Simulation summary

CuP$_{4}$Se$_{4}$I (space group Cmce, orthorhombic) by HSE06 → calculated least direct gap 2.51 eV, calculated band gap with spin-orbit coupling 2.38 eV, calculated least direct gap with spin-orbit coupling 2.42 eV
InNb$_{3}$(PO$_{4}$)$_{6}$ (space group R3, rhombohedral) by HSE06 → calculated least direct gap 4.64 eV, calculated band gap with spin-orbit coupling 4.59 eV
LiSeF$_{5}$ (space group Cc, monoclinic) by HSE06 → calculated least direct gap 7.21 eV, calculated band gap with spin-orbit coupling 7.14 eV
Sr$_{2}$ZnSbP (space group P2$_{1}$/m, monoclinic) by HSE06 → calculated least direct gap 1.23 eV, calculated band gap with spin-orbit coupling 0.96 eV, calculated least direct gap with spin-orbit coupling 1.20 eV